Simulation summary

* free-standing (110) slab of polar orthorhombic (Pca21) Hf0.5Zr0.5O2 with 8 cation layers, P along c, Hf and Zr ordered on alternate planes, 3 NH substituted for as many O per 37 Å² on each face: PBEsol on r2SCAN+rVV10 geometries (remark: not checked against measurements) surface energy (mean of both faces, relative to the crystal and free NH3 and H2O at 0 K) 2.88 J m-2, energy with respect to the bulk monoclinic (P21/c) phase and isolated NH3 and H2O molecules at 0 K 881.4 meV per cation, energy of the uncleaved crystal above the bulk monoclinic phase (space group P21/c) 55.8 meV per cation, formation energy per NH replacing one O of the pristine slab, using NH3 and producing H2O (negative if favorable) 0.983 eV
* gas-phase reaction SiI3OCH3 → SiHI3 + HCHO: r2SCAN+rVV10//PBE0-D3(BJ) (remark: the same calculation in ωB97M-V missed its lab check on main-group barriers) ΔH‡_298 (single step) 308.0 kJ mol⁻¹
* Si0.5Ge0.5(100)-(2×1), with one H on each dimer atom, after adsorbing 4.9 HF per nm², simulation cell with a 1.23 nm² cross-section parallel to the surface: r2SCAN+rVV10 (remark: a rebuilt layer, which a real surface needn't reach; from a provisional projection; one random arrangement of the alloy) ICOHP(F-Si), mean for added F bonded to 1 Si -8.71 eV, avg. F-Si bond order from ICOBI, added F on 1 Si 0.68
* α-cristobalite SiO2(101) slab with a surface F density of 4.9 atoms/nm², Cl atom (bonded to Zr; one of 4 alike) of intact adsorbed ZrCl4, coverage 0.61 × 10¹⁴ cm⁻²: HSE06 ΔSCF on r2SCAN+rVV10 geometries (remark: not checked against measurements) Cl 2p3/2 binding energy minus that of Cl bonded to Zr in gaseous ZrCl4 -0.79 eV
* clean p(2×2)-reconstructed Si(100) surface with asymmetric dimers, band of the symmetric C-H stretch of CH3 bonded to C (4 modes per cell) at the reacting site after the step Hf(NEtMe)4 → Hf(NEtMe)3* + NEtMe*, cell covering 1.2 square nanometres: r2SCAN+rVV10 (remark: the product may have lower forms) minimum harmonic wavenumber among the band's modes 2987 cm-1, highest harmonic normal-mode frequency within the band 3020 cm-1, harmonic infrared absorption frequency for surface-normal polarisation 3010 cm-1, harmonic vibrational frequency (E ∥ surface) 3003 cm-1
* amorphous mixed oxide of indium, gallium and zinc in the atomic proportions 2:1:1, O atom (bonded to 3 In and 1 Ga; 2.92 Å from the defect) at an O vacancy (charge +2; the missing O was bonded to 2 In and 1 Ga; nearest metals In at 2.2 Å, Ga at 2.9 Å, Zn at 3.2 Å, In at 3.4 Å and Ga at 3.8 Å): LAK on r2SCAN geometries (remark: such values missed their lab check; a learned potential made the glass) C_Q (e²qQ/h) of ¹⁷O -2.55 MHz
* orthorhombic YF3 [Pnma], Ag on Y's site: DD-RSH-CAM (remark: this charge state isn't settled) minimum Ag–F interatomic distance in charge state +3 1.85 Å, displacement of Ag from the lattice site in charge state +3 0.61 Å, minimum Ag–F interatomic distance in charge state +2 1.88 Å, displacement of Ag from the lattice site in charge state +2 0.57 Å, minimum Ag–F interatomic distance in charge state 0 2.00 Å, displacement of Ag from the lattice site in charge state 0 0.41 Å
* dissociation of an isolated SiF2BrI molecule into SiF2I and Br⁻ upon capture of a free electron: PBE0-D3(BJ)//ωB97X-D3(BJ) (remark: not checked against measurements) 0 K thermochemical threshold energy 0.67 eV
* bixbyite O3Y2, oxygen monovacancy, N↑ − N↓ equivalent to 0 μB at q = +2 and 1 μB at q = +1: r²SCAN (remark: this method missed its lab check) (2+/+) charge transition level above the VBM 2.25 eV, (2+/+) charge transition level below the CBM 2.42 eV
* polar orthorhombic (Pca21) HfO2 with Eu on 6.25% of the cation sites and compensating vacancies on 1.56% of the O sites, stress-free, one quasi-random Hf30Eu2O63 cell, single domain, axis 1 the long one and 3 along the polarization as counted from fluorite: HSE06 (remark: not checked against measurements) elastic stiffness C11 351 GPa, elastic stiffness C22 396 GPa, elastic stiffness C33 393 GPa, elastic stiffness C23 127 GPa, elastic stiffness C13 103 GPa, elastic stiffness C12 137 GPa
* Pd2Si [P-62m], free-standing 0.47 nm diameter [2-1-10] nanowire, 8 atoms per repeat, as Pd5Si3: r²SCAN (remark: this method missed its lab check on elements' work functions; partly reconstructed from the ideal cut; magnetic here, unlike the bulk, perhaps spuriously) electron work function 4.10 eV
* Mo (110), bare, bis(cyclopentadienyl)dihydridomolybdenum adsorbed, 1.12 nm² slab cell, gas phase at 10 Pa: transition-state theory on r2SCAN+rVV10 (remark: the adsorbed molecule has a nearly broken bond) log10(θ) at adsorption-desorption equilibrium for the intact molecule, 250 °C, reactions ignored 0.0
* bixbyite In2O3, lanthanum replacing indium, Wyckoff 24d, CN = 6 (O), d_avg = 2.19 Å: DD-RSH-CAM (remark: a charge may not be stable) E_ZPL (electron capture, initial charge +1) 2.47 eV, Franck-Condon shift dFC for capture of an electron by a center of charge +1 1.23 eV, average phonon energy ⟨ħω⟩ for electron trapping at a defect of charge +1 47 meV, Huang–Rhys factor (lower bound) for electron capture in the +1 charge state 26.3, classical energy barrier to non-radiative electron capture by the defect in charge state +1 0.31 eV, luminescence peak if a centre of charge +1 captures an electron radiatively 1.24 eV
* gaseous Si(NCO)4⁻, doublet, anion of: tetrakis(isocyanato)silane: ωB97X-D3(BJ) stockholder (Hirshfeld) charge on Si 0.58 e, least positive Hirshfeld charge on one isocyanato ligand -0.76 e, most positive Hirshfeld charge on one isocyanato ligand -0.27 e, integrated spin density on the Si atom (Hirshfeld partitioning) 0.05, lowest Hirshfeld spin population on one isocyanato ligand 0.00, highest Hirshfeld spin population on one isocyanato ligand 0.91
* gas-phase dissociative ionization e⁻ + BMeI2 → BI2 + CH3⁺ + 2 e⁻: ωB97M-V//ωB97X-D3(BJ) (remark: not checked against measurements) 0 K thermochemical threshold energy 14.22 eV
* reaction Ti(N(CH3)2)(Cp)* → Ti(Cp)* + N(CH3)2* on Si-terminated C54-TiSi2(111): r2SCAN+rVV10//rev-vdW-DF2 (remark: this method puts whole depositions too far uphill) reaction energy relative to isolated adsorbed species, without coadsorbate interactions -0.52 eV